Calculations on N substituting for C (site 4 of 8) in Nb3Si5C8 [P3m1] (12.5% N) with HSE06 hybrid DFT yield a density of electronic states g(E) within roughly 0.4 eV on either side of the Fermi level of 0.309 states/eV per atom. Calculations on substitutional Zn on the In site (Zn_In) in rhombohedral InAgSe2 [R-3m, #166] (site fraction 1/7) with GGA-PBEsol yield a density of electronic states g(E) within roughly 0.4 eV on either side of the Fermi level of 0.401 states/eV per atom. With DFT-LDA, we obtain for Zr substituting for La in LaYSbBi [R3m] (14.3% Zr) a density of electronic states g(E) within roughly 0.4 eV on either side of the Fermi level of 0.226 states/eV per atom. With r2SCAN meta-GGA, we obtain for Zn substituting for Cu in Hf4CuP [P4/mcc] (1 in 4) a density of electronic states g(E) within roughly 0.4 eV on either side of the Fermi level of 0.758 states/eV per atom. With r2SCAN+rVV10, we obtain for substitutional Ni on the Ta site (Ni_Ta) (site 2 of 2) in 4Hb-TaSe2 [P6_3/mmc, #194] (site fraction 1/12) (remark: doubtful: the cells may be in different spin or electronic states, so their differences needn't come from the stated change) a density of electronic states g(E) within roughly 0.4 eV on either side of the Fermi level of 0.454 states/eV per atom, a spin polarization ratio near the Fermi energy of -5.04 % and a M_tot per cell of 4.058 Bohr magnetons. With vdW-DF3-opt2, we obtain for cubic In7Pd3 [Im-3m, #229] a density of electronic states g(E) within roughly 0.4 eV on either side of the Fermi level of 0.237 states/eV per atom. With r2SCAN meta-GGA, we obtain for substitutional Fe on the Ni site (Fe_Ni) in hexagonal NiPd2Co [P-6m2, #187] (site fraction 1/9) a density of electronic states g(E) within roughly 0.4 eV on either side of the Fermi level of 0.984 states/eV per atom, a spin polarization ratio near the Fermi energy of -71.75 %, a M_tot per cell of 34.12 Bohr magnetons and a maximum site-projected spin moment of 3.421 Bohr magnetons. Calculations on a neutral Y monovacancy (V_Y) (site 2 of 2) in orthorhombic Y3GeTe2 [Immm, #71] (supercell size: 30 atoms) with r2SCAN meta-GGA yield a density of electronic states g(E) within roughly 0.4 eV on either side of the Fermi level of 0.218 states/eV per atom. Calculations on Si substituting for Sb in Mg2RhNiSb2 [C2/c] (1 in 8) with GGA-PBEsol yield a density of electronic states g(E) within roughly 0.4 eV on either side of the Fermi level of 0.555 states/eV per atom. Calculations on substitutional Pb on the In site (Pb_In) in cubic InNi4U [F-43m, #216] (site fraction 1/4) with LDA+SOC yield a density of electronic states g(E) within roughly 0.4 eV on either side of the Fermi level of 1.452 states/eV per atom, a maximum site-projected spin moment of 0.078 Bohr magnetons and a highest atom-resolved orbital moment m_L in absolute value of 0.147 Bohr magnetons. Calculations on a neutral B monovacancy (V_B) (site 3 of 8) in monoclinic Co3Fe5B8 [Pm, #6] (supercell size: 32 atoms) with r2SCAN meta-GGA yield a density of electronic states g(E) within roughly 0.4 eV on either side of the Fermi level of 0.501 states/eV per atom, a spin polarization ratio near the Fermi energy of -38.42 %, a M_tot per cell of 16.09 Bohr magnetons and a maximum site-projected spin moment of 2.108 Bohr magnetons. With r2SCAN+D3(BJ)+SOC, we obtain for trigonal SnPdLu [P31m, #157] a density of electronic states g(E) within roughly 0.4 eV on either side of the Fermi level of 0.376 states/eV per atom.